First-principles data

Q: What does PBEsol give for the (100) surface of BaZnAsF [P4/nmm] (8.4 Å film)?
A: The IP is 3.62 eV.